DFT results

* clean (110) surface of tungsten, reaction Zr(NMe2)4 → C8H23N4Zr* + H* (by C-H scission; Zr(NMe2)4 = tetrakis(dimethylamido)zirconium) at a full inhibitor layer of aniline (bound by aniline → C6H6N* + ½ H2; 2.7 per nm²), less one molecule per cell,, 1.48 nm² cell, gas at 10 Pa: transition-state theory on optB88-vdW//r2SCAN+rVV10 (remark: not checked against measurements; its electronic state is in doubt; with estimated vibrations) Arrhenius activation energy Ea with the adsorbed state as initial state, T = 250 °C 0.52 eV, log10 of the surface reaction rate constant relative to the adsorbed state, k in s⁻¹, T = 250 °C 3.0